Computed values

Q: What does r2SCAN give for paratellurite (TeO2)?
A: The CBM effective mass is 1.08 m₀.

Q: What does r2SCAN with spin-orbit coupling give for MoSeS (P-6m2, #187)?
A: The r2SCAN spin splitting at the valence band maximum is 0.000 meV, the Rashba spin-orbit coupling strength at the top of the valence band in r2SCAN is 0.00 eV Å, the CBM spin splitting (r2SCAN) is 2 meV and the r2SCAN VBM valley splitting is 0.000 meV.

Task: estimate the PBE result for LaBeI (P-3m1, #164).
Answer: cell volume per atom 32.4 Å^3/atom

Q: What does r2SCAN give for CsIr2Bi2 (I4/mmm)?
A: The total magnetic moment per atom is 0.00 μ_B/atom.

Task: estimate the rev-vdW-DF2 result for Sb2Te2S (R-3m, #166).
Answer: formation energy per atom -0.19 eV/atom

Task: estimate the perturbation theory (r2SCAN) result for ZnBe2S3 (Cmc21, #36).
Answer: AMSET input high-frequency relative permittivity 5.2

Task: estimate the PBEsol result for Li3AlF6 (C2).
Answer: static k value 7.1

Q: What does phonons alone in PBEsol, at 300 K give for PdAg (P4/nmm, #129)?
A: The electronic mean free path ℓ at T = 300 K is 28.4 nm.